Computed values

amorphous aluminum titanium zirconium hafnium oxide (Ti/(Al+Ti+Zr+Hf) = 0.27, Zr/(Al+Ti+Zr+Hf) = 0.25, Hf/(Al+Ti+Zr+Hf) = 0.19) was studied in r²SCAN+rVV10 (remark: a learned potential made the glass), where its material density equals 5.391 g/cm³, its E-modulus equals 136 GPa, its mean coordination of the cations equals 5.75, its bond length (mean) equals 2.005 Å and its formation energy per atom (E_form) equals -3.46 eV/atom.
Within r²SCAN+D3, a-Te-Se-Sb-Si (19.9 at.% Se, 9 at.% Sb and 8 at.% Si, balance Te) (remark: a learned potential made the glass) is found to have a formation energy per atom (ΔE_f) of -0.0191 eV/atom.
Within r²SCAN+rVV10, a-Si0.108C0.892:H (26 at.% H, 2.274 g/cm3) (remark: a learned potential made the glass) is found to have an E-modulus of 200 GPa, an average coordination number of 3.45, a bond length (mean) of 1.577 Å, a formation energy per atom (E_form) of 0.327 eV/atom and a hydrostatic pressure of 8.0 GPa.
amorphous Si75B25 oxynitride with 19% N was studied in r²SCAN+rVV10 (remark: a learned potential made the glass), where its material density equals 2.261 g/cm³, its E-modulus equals 80.0 GPa, its mean coordination of the cations equals 3.72, its bond length (mean) equals 1.599 Å and its formation energy per atom (E_form) equals -2.45 eV/atom.
Within r2SCAN, amorphous silicon phosphorus calcium oxide (P/(Si+P+Ca) = 0.18, Ca/(Si+P+Ca) = 0.11) (remark: a learned potential made the glass) is found to have a low-frequency dielectric constant of 4.79.
Within r2SCAN, a-Al-Ga-In-O (cation ratio Al:Ga:In = 40:38:22) (remark: a learned potential made the glass) is found to have a low-frequency dielectric constant of 11.4.
Within r²SCAN+rVV10, a-SiAlON (21.9 at.% Si, 19.4 at.% Al, 29.9 at.% O and 28.7 at.% N) (remark: a learned potential made the glass) is found to have a material density of 2.925 g/cm³, an E-modulus of 169 GPa, a mean coordination of the cations of 4.13, a bond length (mean) of 1.772 Å and a formation energy per atom (E_form) of -2.07 eV/atom.
amorphous zirconium silicon niobium oxide (Si/(Zr+Si+Nb) = 0.26, Nb/(Zr+Si+Nb) = 0.19) was studied in r2SCAN (remark: a learned potential made the glass), where its low-frequency dielectric constant equals 17.2.